Calculated properties

InAs [F-43m], in shear on (001) along [110], other stresses relaxed
functional: r2SCAN
separation of the indium–arsenic neighbours most extended by the load when sheared to 17.5% strain: 2.744 Å
separation of the indium–arsenic neighbours most extended by the load when sheared to 21% strain: 2.769 Å
separation of the indium–arsenic neighbours most extended by the load when sheared to 24.5% strain: 2.797 Å
separation of the indium–arsenic neighbours most extended by the load when sheared to 28% strain: 2.831 Å
separation of the indium–arsenic neighbours most extended by the load when sheared to 31.5% strain: 2.872 Å
separation of the indium–arsenic neighbours most extended by the load when sheared to 35% strain: 2.917 Å